Simulation summary

- W [Im-3m], surface step with line direction [010] on the (100) plane, vicinal (501), 7.9 Å terraces, step height 1 ML, no reconstruction, avg. over W sites with CN = 13 for r_cut = 3.28 Å: PBEsol outward relaxation perpendicular to the vicinal surface relative to the bulk-terminated position 0.02 Å, average bond length change relative to bulk -0.6 %, centroid of the occupied d-projected DOS with respect to EF -3.00 eV
- Pt [Fm-3m], step along [010] on the (100) surface, unreconstructed, one layer high, from the vicinal (401) surface with terraces 7.8 Å wide, for the Pt atom with 11 neighbours within 3.32 Å: PBEsol outward relaxation perpendicular to the vicinal surface relative to the bulk-terminated position 0.09 Å, average bond length change relative to bulk -0.1 %, centroid of the occupied d-projected DOS with respect to EF -3.17 eV